formula	space group	system	method	result
LiPt2Zr	P4/mmm, no. 123	fixed LiNbPt2 cell	MACE-MPA-0 (machine-learned potential)	C44 78.36 GPa; Voigt-Reuss-Hill Poisson ratio ν_VRH 0.330; vL (polycrystal) 4.313 km/s; polycrystalline transverse sound velocity 2.172 km/s; Debye temperature from elastic wave velocities 295.0 K
CIN	R3m	-	SevenNet-0+D3(BJ) (machine-learned potential)	C44 1.91 GPa; Voigt-Reuss-Hill Poisson ratio ν_VRH 0.307
Mo3MnAl2C2	P3m1	-	PET-OMat-S (machine-learned potential)	C44 111.8 GPa; Voigt-Reuss-Hill Poisson ratio ν_VRH 0.271; vL (polycrystal) 6.617 km/s; polycrystalline transverse sound velocity 3.708 km/s; Debye temperature from elastic wave velocities 525.2 K
AgInSb	R3m, no. 160	-	PET-OMAD-S (machine-learned potential)	C44 12.38 GPa; Voigt-Reuss-Hill Poisson ratio ν_VRH 0.450; vL (polycrystal) 2.808 km/s; polycrystalline transverse sound velocity 0.851 km/s; Debye temperature from elastic wave velocities 101.5 K